Calculations on a hexagonal MnTe(0001)/trigonal La2O2Se(0001) stack with r²SCAN+rVV10 yield an interfacial work of separation of 0.29 J/m2, a minimum interfacial distance of 3.50 Å and an interface dipole barrier of 0.11 eV.
Calculations on 1L-In2Se3-tet/1L-GaSe with r²SCAN+rVV10 with HSE06 band edges (remark: this method failed a lab check: barrier for holes) yield a valence band offset (GaSe relative to In2Se3-tet) of -0.857 eV.
Calculations on a tetragonal ZrO2(001)/cubic CsCl(100) stack with r²SCAN+rVV10 yield an interfacial work of separation of 0.58 J/m2, a minimum interfacial distance of 2.63 Å and an interface dipole barrier of 0.35 eV.
With HSE06 hybrid DFT, we obtain for As_(Ge,Si) at the PtSi(110)/Si0.5Ge0.5(111) interface (1.25×10¹⁴/cm²) (remark: a nearly equal site gives another shift; the Fermi level reaches a band edge; a lone dopant may differ; an idealized interface; the same calculation in r2SCAN failed its lab check) an n-type SBH of 0.92 eV and a p-type SBH of 0.00 eV.